intermetallic Pd5Au4Ag2 [P-1], (010) facet, 9.6 Å film; HSE06 hybrid DFT; work function 5.03 eV
Sc4SbS2 [P21/m], Se_S defect, 1 in 8; r2SCAN meta-GGA; density of states within about 0.4 eV of the Fermi level 0.551 states/eV per atom
intermetallic CrIr5 [P-62m]; PBEsol+SOC; density of states within about 0.2 eV of the Fermi level 0.853 states/eV per atom
CrPO5 [Cc]; HSE06 hybrid DFT; theoretical widest gap near the Fermi level 3.120 eV; theoretical gap between filled and empty levels 3.120 eV; largest spin moment on one atom 0.956 μB
La3CuO6, (110) film, about 10 Å thick (on the ordered crystal's own axes), with S for the outermost O; DFT-LDA; ionization potential 5.80 eV
intermetallic SrCa4Au2, (001) thin film, about 8 Å thick (on the ordered crystal's own axes); GGA-PBEsol; density of states within about 0.2 eV of the Fermi level 0.690 states/eV per atom
TaNb2Ir [P42/mmc]; r2SCAN meta-GGA; density of states within about 0.4 eV of the Fermi level 0.630 states/eV per atom
intermetallic ScAu8Ga2 [C2/m]; GGA-PBEsol (remark: without LO-TO splitting); top optical phonon 234 cm⁻¹